{"compound": "F_O in amorphous In-Ga-Zn-O (In:Ga:Zn = 2:1:3)", "system": "at an O site originally bonded to Zn at 1.94 Å, Zn at 1.97 Å, In at 2.12 Å, In at 2.27 Å", "method": "HISS", "remark": "a learned potential made the glass; not checked against measurements; one site in one model", "Fermi level, counted upwards from the conduction band minimum, at which the ion takes two electrons and parts into a neutral O vacancy and a distant ion (charge +1) [eV]": 0.28}